Calculated properties

| crystal | symmetry | case | theory | result |
|---|---|---|---|---|
| N2TaW (100) | #44 | 7.3 Å thick layer | PBEsol | density of states within about 0.2 eV of the Fermi level 0.417 states/eV per atom |
| AgCuNiSn (110) | #216 | 8.7 Å thick layer | PBEsol | work function 4.5 eV |